Calculations on Sn2HfGeN4 (space group Cm) with PBEsol yield a K0 of 95 GPa.

Calculations on the (101) surface of beta-BaZn2As2 (space group I4/mmm) (3.9 Å film) with PBE yield a calculated direct band gap of 0.890 eV.